## Si on Sn's site in free-standing monolayer 1T-SnS2
HSE06 results
remark: the defect holds the carrier little better than the perfect sheet does; one charge is never the lowest in HSE06 (negative U); such values missed their lab check
(+/0) donor level above the valence band: -0.06 eV
(+/0) donor level below the conduction band: 2.58 eV
(+1/0) charge transition level relative to the vacuum level: -7.50 eV

## gas-phase reaction WO2Cl2 → WO2Cl + Cl
rev-vdW-DF2//PBE0-D3(BJ) results
molar reaction enthalpy at 298 K: 457.4 kJ/mol

## reaction IrCp(CO)2* → Ir(CO)2* + (Cp)* on Ir(111)
RPBE//rev-vdW-DF2 results
remark: this method puts whole depositions too far uphill
surface reaction energy ΔE, each adsorbate in its own cell: -0.46 eV

## loss of H⁺ from the C3H11N2⁺ cation to give neutral C3H10N2 in water, ligand, in any protonation state: 1,3-diaminopropane
PBE0-D3(BJ)/SMD//B3LYP-D4 with 12 explicit outer waters results
remark: the method's mean absolute error on like measurements is 1.6 log units
pKa value at 25 °C: 8.9

## bixbyite diindium trioxide [Ia-3, #206], F interstitial adjacent to the F interstitial (F_i–F_i), charge -1, spin 1/2, about C1 symmetry, nucleus: In with 6 O at 2.11 to 2.24 Å, 4.64 Å from the atom with the most spin
DD-PBE0 on HSE06 geometries results
spin density integrated over the atom's Voronoi cell: 0.000 electrons

## gas-phase dissociative ionization e⁻ + SnEt3Cl → SnEt3 + Cl⁺ + 2 e⁻
r²SCAN-D4//ωB97X-D3(BJ) results
remark: not checked against measurements
thermodynamic threshold energy at 0 K: 17.25 eV

## cubic tantalum(IV) carbide [Fm-3m, #225], Cu diffusing by the vacancy mechanism, on the Ta sublattice, in a pair with one Ta vacancy
optB86b-vdW on r²SCAN geometries results
remark: not checked against measurements; activation energies built on it missed their lab check
activation energy for migration in three dimensions: 4.14 eV
peak energy of the highest impurity–vacancy exchange step, measured from the most strongly bound impurity–vacancy pair: 0.26 eV

## anatase TiO2 [I41/amd], vanadium (V, which isn't a vacancy) on Ti's site
r²SCAN with HSE06 band edges results
remark: less sure for a partly filled d or f shell; the host's gap is unsure; this method missed its lab check
(+/0) donor level above the valence band: 2.50 eV
(+/0) donor level below the conduction band: 1.14 eV
(0/-) acceptor level above the valence band: 3.00 eV
(0/-) acceptor level below the conduction band: 0.64 eV

## splitting of CoH(PF3)3* into CoH(PF3)2* + PF3* on the mixed cobalt/silicon-terminated CoSi(100) surface
RPBE//rev-vdW-DF2 results
remark: this method puts whole depositions too far uphill
surface reaction energy ΔE, each adsorbate in its own cell: -1.31 eV

## the second transition state in the aqueous cleavage of the Si-O bond of Si(NH2)2(OH)-OSiH3 (a cluster model of silicon oxynitride) by HF with H3O⁺, 3 further explicit waters, etchant at 1 mol/L, its parts already together, associative path; at this point: 2 H transfers
B3LYP-D4/C-PCM results
silicon–oxygen separation along the bond to the leaving group: 1.659 angstrom
magnitude of the imaginary wavenumber: 436 1/cm

## Cl-atom loss on electron ionization of gaseous RhCl2Br (products: RhClBr⁺ + Cl + 2 e⁻)
r²SCAN-D4//ωB97X-D3(BJ) results
remark: not checked against measurements; a ground state's spin is unsure
thermodynamic threshold energy at 0 K: 11.99 eV

## CaF2 [Fm-3m], B on Ca's site, with the pure elements as reservoirs
r²SCAN with HSE06 band edges results
remark: not checked against measurements
formation energy ΔEf with the Fermi level at the center of the bandgap: 5.66 eV
thermodynamically stable charge state at EF = E_VBM + Eg/2: 1 e

## native oxide of molybdenum, modeled as amorphous MoO3 with 4.1 OH per nm², reaction O-H* + SiMe3(NMe2) → O-SiMe3* + HNMe2 (SiMe3(NMe2) = (dimethylamino)trimethylsilane), surface cell area 1.46 nm²
rev-vdW-DF2//r²SCAN+rVV10 results
remark: not checked against measurements; one patch of a glass that a learned potential made
reaction energy to the fully separated products, referenced to the separated reactants: -0.95 eV

## 4H-carborundum, Mo at the Si position (MoSi), at a cubic (k) Si lattice site, total spin moment 2 μB in the 0 charge state and 3 μB in the -1 charge state
HISS results
remark: the spin is unsure
offset ΔQ of the potential energy curve minima for charge states 0 and -1: 0.65 amu^½ Å
largest shift in atomic position between the relaxed 0 and -1 charge states: 0.05 angstrom

## vapor-phase ligand metathesis of TiI4 with Al(C2H5)3 giving Ti(C2H5)I3 and Al(C2H5)2I
ωB97X-D3(BJ) results
singlet TS entropy with respect to the isolated reactants (step 1 of 2, 298 K, 1 bar): -192.0 J/(mol K)
vibrational zero-point term in H(TS) − H(separated reactants) for elementary step 1 of 2 along the singlet route: 4.4 kJ/mol

## gas-phase dissociative electron attachment e⁻ + OMCTS → C8H23O4Si4 (SMILES [CH2][Si]1(C)O[Si](C)(C)O[Si](C)(C)O[Si](C)(C)O1) + H⁻, parent molecule: octamethylcyclotetrasiloxane
r²SCAN-D4//ωB97X-D3(BJ) results
remark: not checked against measurements
thermodynamic threshold energy at 0 K: 3.46 eV

## amorphous InGaZnO4 (a-InGaZnO4), O atom (bonded to 2 In, 1 Ga and 1 Zn; 3.43 Å from the defect) at an O vacancy holding one H (charge +1; as H on metal; the missing O was bonded to 1 In, 1 Ga and 1 Zn; nearest metals Zn at 2.0 Å, Ga at 2.0 Å, In at 2.5 Å, Ga at 2.7 Å and Ga at 3.1 Å)
LAK on r²SCAN geometries results
remark: such values missed their lab check; a learned potential made the glass; the sign means little, as η is near 1
NQCC C_Q for ¹⁷O: 0.47 MHz

## the gas-phase reaction GeCl2(OH)2 → GeCl2(OH) + OH
ωB97M-V//PBE0-D3(BJ) results
remark: not checked against measurements
ΔH_diss(298 K) of the bond: 411.4 kJ/mol
ΔG_rxn at 298 K and 1 bar: 363 kJ/mol
ΔG_rxn at 500 K and 1 bar: 330 kJ/mol
ΔG_rxn at 700 K and 1 bar: 297 kJ/mol

## Zr5Sn3S [P63/mcm], r2SCAN structure
r²SCAN + Boltzmann transport with a constant relaxation time results
remark: this method missed its lab check on Hall coefficients for a constant mean free path; a component's sign depends on the scattering that is assumed; so anisotropic that a polycrystal's value can lie far from the mean
ordinary low-field Hall coefficient RH for B ∥ a at 295 K (negative for electrons): 5.84 ×10⁻¹⁰ m³/C
ordinary part of the weak-field Hall coefficient at 295 K for H//c (RH < 0 if electron-like): 1.10 ×10⁻¹⁰ m³/C
ordinary ⟨RH⟩ (295 K, B → 0, orientation average): 4.26 ×10⁻¹⁰ m³/C

## In-doped rocksalt Al0.75Sc0.25N with 2.08% of the cation sites substituted, fully relaxed, single Al35Sc12InN48 SQS
r²SCAN+rVV10 results
ECN of Al: 5.9
average bond length of Al: 2.059 angstrom
ECN of Sc: 5.9
average bond length of Sc: 2.156 angstrom
ECN of In: 5.9
average bond length of In: 2.183 angstrom

## electron-induced dipolar dissociation of gaseous Si2HCl5 into Cl⁻ and SiHCl2SiCl2⁺, parent molecule: pentachlorodisilane
ωB97M-V//ωB97X-D3(BJ) results
remark: not checked against measurements
thermodynamic threshold energy at 0 K: 8.43 eV

## OH-terminated m-HfO2(-111) (terminal OH: 2.3 nm⁻², bridging OH: 2.3 nm⁻²), Hf atom (bonded to 4 O, and to 2 O of the surface) of intact adsorbed Hf(OMe)4, areal coverage of 0.76 per square nanometer
HSE06 ΔSCF on r²SCAN+rVV10 geometries results
remark: its lab check passed, but had no case like this; its calibration, in a metal, may not carry over; a bond of the surface opens; less sure for a transition metal in a compound
Hf 4f7/2 XPS peak position on a binding-energy scale zeroed at the adsorbate-free surface's vacuum level and calibrated with one measured line: 21.44 eV

## gaseous imidazole
binary-encounter-Bethe (BEB) theory on Hartree-Fock orbitals with an ωB97M-V threshold results
remark: not checked against measurements
E(σ_max) for electron-impact ionization: 80 eV

## P in place of one Si atom 2.5 Å below the Si-terminated tetragonal WSi2(112) surface
BEEF-vdW on rescaled rev-vdW-DF2 geometries results
remark: the same calculation in rev-vdW-DF2 missed its lab check on pure metals
substitutional incorporation energy (P source: gaseous PH3 minus 3/2 H2, Si sink: crystalline Si): -0.10 eV
E_seg (vs. equivalent site 4.4 Å deep, negative when this site is preferred): -0.02 eV

## tetragonal ditungsten nitride [I4_1/amd, #141], randomly distributed substitutional O on N sites, 19% of N sites, equivalent to 6.2 per 100 total lattice sites
PBEsol results
smallest nearest-neighbour separation between oxygen atoms: 2.47 angstrom
minimum O–N nearest-neighbor distance: 2.57 angstrom
minimum O–W nearest-neighbor distance: 2.04 angstrom
smallest nearest-neighbour separation between nitrogen atoms: 2.74 angstrom
minimum N–W nearest-neighbor distance: 2.02 angstrom
smallest nearest-neighbour separation between tungsten atoms: 2.61 angstrom

## Si0.5Ge0.5(100)-(2×1), with one H on each dimer atom, etch step (*Si)2SiF2 + HF(g) → (*Si)SiF3 + *SiH (HF breaking the Si-Si back bond; once the site has reacted with 1 HF), at the Si that starts bonded to F at 1.60, F at 1.61, Si at 2.34 and Si at 2.35 Å, whose 2.35 Å bond breaks, 1.22 nm² cell
transition-state theory on HSE06-D3(BJ)//r²SCAN+rVV10 with a CCSD(T) cluster correction results
remark: r2SCAN+rVV10 missed its lab check on barriers; a lower path may exist; one random arrangement of the alloy
log10 of the elementary-step rate per free surface site in s⁻¹ from the gas at p = 1 Torr and T = 25 °C: -23.9
log10 of the elementary-step rate per free surface site in s⁻¹ from the gas at p = 1 Torr and T = 250 °C: -12.4
log10 of the elementary-step rate per free surface site in s⁻¹ from the gas at p = 1 Torr and T = 600 °C: -6.1
base-10 logarithm of the first-order rate constant in s⁻¹ for reaction of the adsorbed reactant at 25 °C: -18.0
base-10 logarithm of the first-order rate constant in s⁻¹ for reaction of the adsorbed reactant at 250 °C: -5.1

## clean W(110) + 4.7 Cl/nm², recoil ejection of WCl from the surface, kick along the outward normal to the group WCl as a whole with ligands that it shared with its neighbours, which has 10 W-W, 1 W-Cl and 2 Cl-W bonds to the surface and whose W lies 1.83 Å below the highest atom, 0.85 nm² cell at 0 K, one trajectory after a recoil of 13.84 eV
r²SCAN molecular dynamics results
net potential-energy increase ΔEp after 158.89 fs: 10.38 eV
net potential-energy increase ΔEp after 201.78 fs: 10.90 eV
net potential-energy increase ΔEp after 255.19 fs: 10.79 eV

## (10-14) MgCl2 surface, reaction Mg(CF3COO)* + Cl* + CF3COOH(g) → Mg(CF3COO)2* + HCl(g) at a top Mg atom (originally bonded to 5 Cl), 1.56 nm² supercell
rev-vdW-DF2//r²SCAN+rVV10 results
remark: not checked against measurements
energy change on ligand uptake: -0.11 eV

## dangling bond on a germanium atom with two Ge and one O nearest neighbors, in the vicinity of the Al2O3/Ge(001) interface, 0.3 Å into the Ge from interface 2, the lower (001) face of Ge against Al2O3, total charge +1, reaction: among the atoms of Ge-H + H in a bond of the channel, a step that breaks Ge-H, Ge-H, Ge-H and O-Al and forms Ge-H, Ge-Ge and O-H
HISS + transition-state theory with a kT/h prefactor results
remark: one path at one site in one model; a more direct path may be much lower; not checked against measurements
decadic logarithm of the forward rate constant in 1/s, corrected for zero-point energy, at 125 °C: 7.5
decadic logarithm of the forward rate constant in 1/s, corrected for zero-point energy, at 400 °C: 9.9
log10 of the ZPE-corrected reverse rate constant in s⁻¹ at 125 °C: -21.2
log10 of the ZPE-corrected reverse rate constant in s⁻¹ at 400 °C: -7.0

## Tl-substituted β-Ga₂O₃ (C2/m, Tl on Ga sites, Tl/(Tl+Ga) = 4.17 at.%, 1.6×10²¹ cm⁻³), periodic array of neutral dopants, site beside 6 O, at the undoped r2SCAN lattice, site symmetry m, no spin-orbit coupling
r2SCAN results
remark: not checked against measurements
shift caused by doping in the lowest of the levels split from the top of the valence band: -0.166 eV
spectral weight of the lowest VBM-derived level: 13 %
Ev(doped) − Ev(undoped) for the second-lowest sublevel of the split edge: 0.021 eV
spectral weight of the second-lowest sublevel of the split valence band edge: 75 %

## β-Si3N4(0001) with 6.0 NH2 and 6.0 NH per nm², band of the antisymmetric N-H stretch of NH2 bonded to Si (one mode per cell) at the reacting site before the step N-MoF5* + N2H4 → N-MoF4(NHNH2)* + HF (earlier: MoF6 binds at N-H and loses F as HF; one surface proton had also moved), 1.5 nm² cell
PBEsol results
remark: not checked against measurements
IR band intensity per simulation cell (electric field along the surface normal): 3.4 km/mol

## CHOH adsorbed on the Mo(110) surface precovered with 8.9 × 10^14 Cl atoms/cm², supercell area of 1.12 nm²
rev-vdW-DF2 results
net Bader charge of the adsorbate: -0.64 e
adsorption-induced work function shift Δφ: -0.04 eV
highest-frequency harmonic mode of the adsorbate: 3525 1/cm